DFT results

According to PBE0-D3(BJ)/SMD//B3LYP-D4, the oxidation of the Si-Si bond in the silicon cluster model Si(SiH3)(OH)2-SiH3 by H2SO5 in aqueous solution (+3 explicit H2O, [preassociated etchant] = 1 M, one-step oxidation) (remark: this method missed its lab check; B3LYP-D4 and ωB97M-V disagree, so the saddle may be misplaced) has a largest free energy barrier at 25 °C measured from the reactants or any preceding minimum of 97.5 kJ/mol and a decadic logarithm of the Eyring–Polanyi rate per bond in s⁻¹ at 25 °C with the pre-formed etchant complex at 1 mol dm⁻³ of -4.3. According to ωB97M-V/C-PCM//B3LYP-D4, the reaction of water with Si(CH2SiH3)2F–CH2SiH3 (model compound for SiC or SiCO) that cleaves the Si–C linkage in aqueous solution (pure water, 3 explicit water molecules added, via the associative pathway) (remark: this method missed its lab check) has a largest free energy barrier at 25 °C measured from the reactants or any preceding minimum of 191.0 kJ/mol and a log10 of the per-bond transition state theory rate in s⁻¹ at 25 °C in pure H2O of -20.7.